First-principles data

| crystal | symmetry | case | method | remark | result |
|---|---|---|---|---|---|
| ferroelectric orthorhombic zirconium(IV) oxide | - | Zn in an interstitial position (Zn_i) | r²SCAN | this charge state isn't settled | Bader charge of the Zn atom (defect charge -1) 0.32 e; Bader charge of the Zn atom (defect charge -2) 0.03 e |
| δ-ZnCl2(100) | - | top Zn atom (originally bonded to 4 Cl) carrying 1 HCOO (the surface has 1 Cl fewer), 1.82 nm² cell | r2SCAN+rVV10 | - | Bader charge of the Zn atom 1.25 e; total Bader charge of the ligands -0.69 e; outward displacement of the Zn atom 0.25 Å; length of the Zn atom's shortest bond to the surface 2.28 Å; number of the Zn atom's remaining bonds to the surface 3 |
| clean (10-10)-oriented slab of wurtzite ZnO | - | top Zn atom (originally bonded to 3 O) carrying 2 Cl and 1 NMe3 (the surface has 2 H on its O atoms), cell area 1.34 nm² | r2SCAN+rVV10 | a state may be metastable | Bader charge of the Zn atom 1.25 e; total Bader charge of the ligands -1.19 e; outward displacement of the Zn atom 1.84 Å; length of the Zn atom's shortest bond to the surface 2.06 Å; number of the Zn atom's remaining bonds to the surface 2 |
| 4H-carborundum | - | Zn at the C position (Zn_C), 2b site, CN = 4 (Si), d_avg = 1.88 Å | r²SCAN | this charge state isn't settled | Bader charge of the Zn atom (defect charge +2) -0.47 e; Bader charge of the Zn atom (defect charge +1) -0.58 e; Bader charge of the Zn atom (defect charge 0) -0.80 e |
| clean (11-20) surface of GaN | - | neutral Zn atom on Ga's site, surface supercell of 1.14 nm² | r2SCAN+rVV10 | - | Bader charge of the Zn atom (in the top atomic layer) 1.12 e; Bader charge of the Zn atom (in the second atomic layer) 1.15 e; Bader charge of the Zn atom (in the third atomic layer) 1.13 e; Bader charge of the Zn atom (in the fourth atomic layer) 1.14 e; Bader charge of the Zn atom (in the fifth atomic layer) 1.14 e |
| 2H-tungsten(IV) selenide | P6_3/mmc | Zn at the W position (Zn_W) | r2SCAN+rVV10 | this charge state isn't settled | Bader charge of the Zn atom (defect charge 0) 0.83 e; Bader charge of the Zn atom (defect charge -1) 0.85 e; Bader charge of the Zn atom (defect charge -2) 0.85 e |
| clean (2×4)-reconstructed (001) surface of InP with mixed dimers | - | neutral Zn atom on In's site, surface supercell of 2.77 nm² | r2SCAN+rVV10 | includes a rearrangement of the surface | Bader charge of the Zn atom (in the second atomic layer (a fourfold site next to one cation)) 0.60 e |
| tausonite (strontium titanium trioxide) | - | Zn at the Sr position (Zn_Sr) | r²SCAN | - | Bader charge of the Zn atom (defect charge +2) 1.36 e; Bader charge of the Zn atom (defect charge 0) 1.35 e |